| Compound | Symmetry | measured | Method | Result |
|---|---|---|---|---|
| Co2NbSn | I4/mmm | Co2NbSn (AlCu2Mn type, Fm-3m): density = 9.43 g/cm³ (X-ray density) | PBEsol | density 9.70 g/cm³; states at Fermi level 0.71 per eV per atom |
| ZnScGaZrN4 | P3m1 | - | r2SCAN | bulk modulus 197 GPa |